Computed values

We ran DFT (r2SCAN) on TaNb2CN2 (P3m1) and found that its volume is 11.1 Å³/atom.
When RaCrS2 (P4/nmm) is calculated with DFT (LDA), the orbital moment of the most magnetic element is -0.018 μB, the Poisson's ratio (Hill average) is 0.275, the longitudinal speed of sound in a polycrystal is 4.111 km/s, the transverse speed of sound in a polycrystal is 2.290 km/s and the elastic Debye temperature is 266.4 K.